PET-OMat-S (machine-learned potential) run on Sc4NiPt2Co in No. 166 finished: Hill shear modulus = 36.71 GPa, isotropic Young's modulus in the Voigt–Reuss–Hill (VRH) scheme = 100.1 GPa, stiffness matrix element C11 = 182.4 GPa, stiffness matrix element C12 = 97.46 GPa, stiffness matrix element C13 = 85.67 GPa, stiffness matrix element C33 = 195.1 GPa
DFT-r2SCAN run on SnPtS2Te2 in No. 44, -2% uniaxial strain along [010] finished: DOS within ~0.4 eV of EF = 0.169 states/eV per atom, strain energy = 1.759 meV atom⁻¹, uniaxial stress (+ tensile, − compressive) = -1.078 GPa
DFT-HSE06 run on Be2SnPbAs4 in No. 82, at 3 GPa finished: atomic volume = 21.6 Å³ per atom
mBEEF run on Ag3BiO4 in No. 39 (remark: doubtful: it includes the strain energy of another functional's geometry) finished: configurational energy (I-42m ordering taken as zero) = -43.68 meV atom⁻¹
DFT-PBEsol run on TiNi3 in Pmmn finished: DOS within ~0.2 eV of EF = 0.494 states/eV per atom, Hill shear modulus = 87.91 GPa, isotropic Young's modulus in the Voigt–Reuss–Hill (VRH) scheme = 231.8 GPa, polycrystalline Poisson's ratio ν (Hill average) = 0.318, vL (polycrystal) = 6.342 km s⁻¹, polycrystalline transverse sound velocity = 3.274 km s⁻¹
DFT (LDA) run on WV2MoSe8 in No. 8, -2.4% biaxial strain in the (100) plane finished: computed E_gap = 0.00 eV
DFT-PBEsol run on weberite-type Ag2Te2O7, +0.75% biaxial strain in the (001) plane (remark: doubtful: the average over energy may be far from the value at the Fermi level itself, and can even change the other way) finished: DOS within ~0.4 eV of EF = 0.328 states/eV per atom
WC run on Pb2CSn in No. 40, +1.5% biaxial strain in the (001) plane finished: DOS within ~0.2 eV of EF = 0.335 states/eV per atom
DFT-r2SCAN run on Pt8SeS7 in No. 1, +1.6% uniaxial strain along [010] finished: atomic volume = 17.6 Å³ per atom
HSE06+BSE run on Y2ZnSnO6 in No. 12, on the lattice of Y2ZnPtO6 finished: refractive index at λ = 589 nm from the Bethe–Salpeter equation = 2.049
DFT (LDA) run on Cu2TiTe3 in No. 11, on the lattice of Cu2ZrTe3 (remark: doubtful: the gap is so narrow that the bands may be crossed or inverted) finished: computed Eg (direct) = 0.082 eV
SCAN run on CsAg2CdF5 in No. 71 finished: computed Eg (direct) = 1.761 eV